{"formula": "Ta₃VW₄(110) surface", "sg": "P4/mmm", "case": "4.5 Å thick film", "xc": "HSE06", "remark": "doubtful: it includes the strain energy of another functional's geometry", "surface energy γ [J m⁻²]": 3.2}
{"formula": "In4SbTe3", "sg": "I4/mmm", "case": "(100) surface, 15.3 Å film", "xc": "PET-OMAD-S (machine-learned potential)", "surface energy γ [J m⁻²]": 0.2}
{"formula": "La₃Pt₃P₂(001) surface", "sg": "Cmcm", "case": "7.7 Å thick film", "xc": "PBEsol", "surface energy γ [J m⁻²]": 1.2}
{"formula": "IrNiSi(110) surface", "sg": "F4̄3m", "case": "3.8 Å thick film", "xc": "r²SCAN", "surface energy γ [J m⁻²]": 2.3}
{"formula": "ScBiS₃(100) surface", "sg": "P2₁/m", "case": "6.1 Å thick film", "xc": "optB86b-vdW", "remark": "doubtful: it includes the strain energy of another functional's geometry", "surface energy γ [J m⁻²]": 0.5}
{"formula": "LiMnF₄(010) surface", "sg": "P2₁/c", "case": "7.0 Å thick film", "xc": "LDA+U", "remark": "doubtful: it includes the strain energy of another functional's geometry", "surface energy γ [J m⁻²]": 0.6}
{"formula": "SrNiCuSi", "sg": "R3m", "case": "(11-20) surface, 4.0 Å film", "xc": "SevenNet-0 (machine-learned potential)", "surface energy γ [J m⁻²]": 1.0}
{"formula": "Ti2Zn5Si", "sg": "Pbam", "case": "(100) surface, 10.9 Å film", "xc": "MACE-MPA-0 (machine-learned potential)", "surface energy γ [J m⁻²]": 1.7}
{"formula": "SrMgAu₅(100) surface", "sg": "I4̄m2", "case": "7.1 Å thick film", "xc": "PET-OMAD-S (machine-learned potential)", "surface energy γ [J m⁻²]": 1.0}
{"formula": "SrMg2Sn2", "sg": "P4/nmm", "case": "(100) surface, 4.7 Å film", "xc": "PET-OMAD-S (machine-learned potential)", "surface energy γ [J m⁻²]": 0.6}
{"formula": "RuPtNi₂(100) surface", "sg": "I4̄m2", "case": "3.6 Å thick film", "xc": "HSE06", "remark": "doubtful: it includes the strain energy of another functional's geometry", "surface energy γ [J m⁻²]": 1.5}
{"formula": "Fe3Co2Pt", "sg": "P-3m1", "case": "(10-10) surface, 3.5 Å film", "xc": "SevenNet-l3i5 (machine-learned potential)", "surface energy γ [J m⁻²]": 2.0}
{"formula": "CoAg2Al2", "sg": "R3m", "case": "(11-20) surface, 8.4 Å film", "xc": "r²SCAN", "surface energy γ [J m⁻²]": 1.1}
{"formula": "tetragonal Sr₂CoOsO₆(100) surface", "case": "5.5 Å thick film", "xc": "r2SCAN+rVV10", "remark": "doubtful: it includes the strain energy of another functional's geometry", "surface energy γ [J m⁻²]": 1.4}
{"formula": "PdAuBi₄(010) surface", "sg": "P2₁/c", "case": "10.2 Å thick film", "xc": "r2SCAN+SOC", "remark": "doubtful: it includes the strain energy of another functional's geometry", "surface energy γ [J m⁻²]": 0.4}
{"formula": "MgNi₄P₂(112̄0) surface", "sg": "R3̄m", "case": "5.6 Å thick film", "xc": "PET-OMat-S (machine-learned potential)", "surface energy γ [J m⁻²]": 1.3}
{"formula": "TiFe2Ga", "sg": "Fm-3m", "case": "(110) surface, 4.1 Å film", "xc": "LDA", "surface energy γ [J m⁻²]": 2.5}
{"formula": "YIrSi3", "sg": "I4mm", "case": "(100) surface, 6.2 Å film", "xc": "PBEsol", "surface energy γ [J m⁻²]": 1.4}
{"formula": "Y₂NBi(100) surface", "sg": "P4/nmm", "case": "4.5 Å thick film", "xc": "PBEsol", "surface energy γ [J m⁻²]": 1.0}
{"formula": "W₂Si(010) surface", "sg": "Fddd", "case": "6.3 Å thick film", "xc": "MACE-MPA-0 (machine-learned potential)", "surface energy γ [J m⁻²]": 2.4}
{"formula": "dicobalt germanide(001) surface", "sg": "P4/nmm", "case": "11.7 Å thick film", "xc": "r²SCAN", "surface energy γ [J m⁻²]": 1.2}
{"formula": "PdNi2B", "sg": "Cmcm", "case": "(001) surface, 13.3 Å film", "xc": "PBEsol", "surface energy γ [J m⁻²]": 2.4}
{"formula": "Ta₂W₃(101̄1) surface", "sg": "R3̄m", "case": "15.0 Å thick film", "xc": "PBEsol", "surface energy γ [J m⁻²]": 3.8}
{"formula": "SrVZnF₆(112̄0) surface", "sg": "P312", "case": "5.4 Å thick film", "xc": "r²SCAN", "surface energy γ [J m⁻²]": 0.6}
{"formula": "FeBi₂F₈(100) surface", "sg": "C2/m", "case": "9.3 Å thick film", "xc": "HSE06", "surface energy γ [J m⁻²]": 0.8}
{"formula": "rhombohedral samarium oxyfluoride(0001) surface", "case": "6.4 Å thick film", "xc": "PBEsol", "surface energy γ [J m⁻²]": 1.0}
{"formula": "Pt2PdIn4", "sg": "R-3m", "case": "(10-11) surface, 10.8 Å film", "xc": "r2SCAN+rVV10", "surface energy γ [J m⁻²]": 1.0}
{"formula": "HfZrVN₃(010) surface", "sg": "Imm2", "case": "6.7 Å thick film", "xc": "r²SCAN", "surface energy γ [J m⁻²]": 1.7}
{"formula": "aluminum nitride(110) surface", "sg": "P4₂/mnm", "case": "9.4 Å thick film", "xc": "MEAM (force field)", "surface energy γ [J m⁻²]": 1.6}
{"formula": "Si₃CSn₂(010) surface", "sg": "Cm", "case": "7.7 Å thick film", "xc": "optB88-vdW", "remark": "doubtful: it includes the strain energy of another functional's geometry", "surface energy γ [J m⁻²]": 1.1}
{"formula": "Fr₂RbLuF₆(110) surface", "sg": "Fm3̄m", "case": "13.6 Å thick film", "xc": "PBEsol", "surface energy γ [J m⁻²]": 0.2}
{"formula": "Ba₂AuP(112̄0) surface", "sg": "R3m", "case": "4.6 Å thick film", "xc": "BEEF-vdW", "remark": "doubtful: it includes the strain energy of another functional's geometry", "surface energy γ [J m⁻²]": 0.5}